First-principles data

(102) In2CdGeN4 surface (I-42m) by the study of adsorption in HSE06 (starting from r²SCAN's structures) (remark: at this coverage) => adsorption energy E_ads of H at the HSE06 level -1.42 eV